First-principles data

compound & space group & case & functional & remark & result & experiment \\
\hline
Hf2Zr3N5 & C2/m & neutral Zr vacancy (site 1 of 2), 30-atom cell, from the pure elements & DFT (PBEsol) & - & defect formation energy 2.86 eV & - \\
ordered Cs₀.₂₅K₀.₂₅Na₀.₅ & No. 123 & - & DFT (PBEsol) & - & energy of formation 0.03 eV per atom & - \\
ordered Na₀.₅Li₀.₅Ta₀.₅Nb₀.₅O₃ & No. 146 & - & DFT (PBE) & - & elastic constant C44 19.02 GPa; highest zone-centre vibration of the computed cell 766.6 cm⁻¹; energy of mixing from Li2TaNbO6 and Na2TaNbO6 in the R3 structure 7.847 meV/atom; Poisson's ratio (Hill average) 0.258; longitudinal speed of sound in a polycrystal 4.392 km/s; transverse speed of sound in a polycrystal 2.507 km/s & - \\
HfMoAs₂ & No. 44 & - & DFT (PBE) & doubtful: the average over energy may be far from the value at the Fermi level itself, and can even change the other way & density of states within about 0.4 eV of the Fermi level 0.273 states/eV per atom & - \\
GeO₂ & - & (001) film, thickness ≈ 11 Å, S substituted for the outermost O & PBE0@PBE & - & electron affinity 4.65 eV & - \\
(110)-oriented chalcopyrite CuGaSe₂ surface & No. 122 & slab thickness = 7.8 Å & DFT-LDA & - & ionization potential 5.33 eV & - \\
Y₄P₂SeS₂ & No. 111 & - & DFT (PBE) & doubtful & calculated band gap 0.00 eV & - \\
(100)-oriented LiFeP surface & No. 129 & slab thickness = 3.6 Å & PET-OMat-S (machine-learned potential) & - & surface energy 1.39 J/m² & - \\
SrZn₂Si₂ & No. 44 & - & DFT-LDA & doubtful: it includes the strain energy of another functional's geometry & energy of formation -0.27 eV per atom & - \\
(110)-oriented B3 AlAs surface & - & slab thickness = 4.1 Å & PBEsol+D3(BJ) & - & ionization potential 5.60 eV & AlAs (F-43m): ionisation energy 6 eV \\
(010)-oriented orthorhombic RuTe₂ surface & - & slab thickness = 6.4 Å & DFT (PBEsol) & - & ionization potential 4.79 eV & - \\
Ta2W2Ge3Si5 & Pm & Al substituting for Si (site 4 of 5), 10% Al & r2SCAN meta-GGA & - & density of states within about 0.4 eV of the Fermi level 0.248 states/eV per atom & - \\
gamma-TiAl & P4/mmm & - & DFT (PBEsol) & - & density of states within about 0.2 eV of the Fermi level 0.898 states/eV per atom; mean Fermi velocity 3.691 10⁵ m/s & - \\
L10 CuNi & - & - & MEAM (force field) & - & shear modulus (Hill average) 71.41 GPa; Young's modulus (Hill average) 187.3 GPa; energy of mixing from Ni and Cu in the Fm-3m structure 40.29 meV/atom; Poisson's ratio (Hill average) 0.311; longitudinal speed of sound in a polycrystal 5.400 km/s; transverse speed of sound in a polycrystal 2.826 km/s & Cu0.5Ni0.5 (alloy, Fm-3m): Young's modulus 200 GPa (film, homogeneous annealed foil, (111) texture, in-plane, microtensile test) \\
SnPbO2 & P4/nmm & sheet, 1 layer & DFT-LDA & doubtful & ionization potential 4.59 eV & - \\
(110)-oriented Ta₂O₅ surface & No. 65 & slab thickness = 3.7 Å & DFT (PBEsol) & - & electron affinity 3.96 eV & Ta2O5 (phase not stated): electron affinity 3.3 eV \\